Simulation summary

r²SCAN predicts that LaCeOs2P2O2 (space group P4mm) has an intraband plasma frequency of 2.06 eV, an rms band velocity at the Fermi level of 2.10 ×10⁵ m/s, a ρ·λ of 33.0 ×10⁻¹⁶ Ω m², a lowest Drude plasma frequency of 0.30 eV, a largest intraband plasma frequency of 2.51 eV and a ρλ product along the best axis of 22.4 ×10⁻¹⁶ Ω m².

r²SCAN gives Pt9RhSc2 (space group P4/mmm) an intraband plasma frequency of 3.99 eV, an rms band velocity at the Fermi level of 3.31 ×10⁵ m/s, a ρ·λ of 12.0 ×10⁻¹⁶ Ω m², a lowest Drude plasma frequency of 2.82 eV, a largest intraband plasma frequency of 4.46 eV and a ρλ product along the best axis of 9.92 ×10⁻¹⁶ Ω m².

r²SCAN predicts that AlRu2W (space group Fm-3m) has an intraband plasma frequency of 3.99 eV, an rms band velocity at the Fermi level of 3.16 ×10⁵ m/s, a ρ·λ of 11.1 ×10⁻¹⁶ Ω m² and a transport spin polarization of 19 %.

r²SCAN gives AlSc2Zr (space group I4/mmm) an intraband plasma frequency of 2.37 eV, an rms band velocity at the Fermi level of 1.99 ×10⁵ m/s, a ρ·λ of 19.6 ×10⁻¹⁶ Ω m², a lowest Drude plasma frequency of 2.05 eV, a largest intraband plasma frequency of 2.90 eV and a ρλ product along the best axis of 13.9 ×10⁻¹⁶ Ω m².

r2SCAN+rVV10 gives La6IrS5 (space group C2/m) an intraband plasma frequency of 1.97 eV, an rms band velocity at the Fermi level of 2.50 ×10⁵ m/s, a ρ·λ of 33.5 ×10⁻¹⁶ Ω m², a lowest Drude plasma frequency of 1.86 eV, a largest intraband plasma frequency of 2.16 eV and a ρλ product along the best axis of 28.6 ×10⁻¹⁶ Ω m².

r²SCAN gives NiPd3Y4 (space group Pm) an intraband plasma frequency of 3.63 eV, an rms band velocity at the Fermi level of 3.98 ×10⁵ m/s, a ρ·λ of 15.7 ×10⁻¹⁶ Ω m², a lowest Drude plasma frequency of 2.98 eV, a largest intraband plasma frequency of 4.12 eV and a ρλ product along the best axis of 12.6 ×10⁻¹⁶ Ω m².

r²SCAN gives Ba2MgSr (space group P4/mmm) an intraband plasma frequency of 2.65 eV, an rms band velocity at the Fermi level of 3.83 ×10⁵ m/s, a ρ·λ of 28.9 ×10⁻¹⁶ Ω m², a lowest Drude plasma frequency of 2.23 eV, a largest intraband plasma frequency of 2.83 eV and a ρλ product along the best axis of 25.0 ×10⁻¹⁶ Ω m².

r²SCAN predicts that MnNiP (space group Pnma) has an intraband plasma frequency of 3.07 eV, an rms band velocity at the Fermi level of 3.25 ×10⁵ m/s, a ρ·λ of 17.7 ×10⁻¹⁶ Ω m², a lowest Drude plasma frequency of 2.36 eV, a largest intraband plasma frequency of 3.76 eV and a ρλ product along the best axis of 11.8 ×10⁻¹⁶ Ω m².